{"compound": "ZB gallium arsenide", "system": "S_As-N_As pair, charge state +1, Cs symmetry", "method": "PBEsol at r2SCAN's lattice", "remark": "the cell may be too small", "mean distance from N to 4 Ga neighbours (for the defect's N, 64-site cell, one k-point) [Å]": 2.073, "mean distance from S to 3 Ga neighbours (for the defect's S, 64-site cell, one k-point) [Å]": 2.471}